DFT results

hexagonal InCu3AuNi (P-6m2) by LDA (remark: doubtful: it includes the strain energy of another functional's geometry) -> energy of formation 0.0 eV/atom
monoclinic V2MgSe4 (C2/m) by PET-OMat-S (machine-learned potential) -> energy of formation -0.8 eV/atom
Pb3LaSe4 (Cmmm) by WC (remark: doubtful: it includes the strain energy of another functional's geometry) -> energy of formation -0.9 eV/atom
α-CF4 (C2/c) by r2SCAN+D3(BJ) -> energy of formation -2.0 eV/atom